[optB88-vdW//r²SCAN+rVV10] amorphous SiO₂ with 4.1×10¹⁴ OH/cm², reaction Mo(CO)6 → Mo(CO)5* + CO at a full inhibitor layer of butanoic acid (bound by nPrCOOH + OH* → C4H7O2* + H2O; 3.4 per nm²), 1.45 nm² cell (remark: not checked against measurements; one patch of a glass that a learned potential made; the slab has a lower form): transition-state energy (relative to the separated reactants) = 0.75 eV, activation barrier (from the adsorbed state) = 1.49 eV, shift of the transition-state energy by the inhibitor (inhibited less uninhibited surface, each at its best site) = 0.61 eV, reaction energy (from the separated reactants to the adsorbed products) = 0.26 eV, reaction energy (from the separated reactants to the separated products) = 0.67 eV